Simulation summary

When CaMgTe2 in P4/mmm, tetragonal is calculated with DFT (LDA) (remark: without LO-TO splitting), the highest Γ-point phonon frequency is 209 cm⁻¹.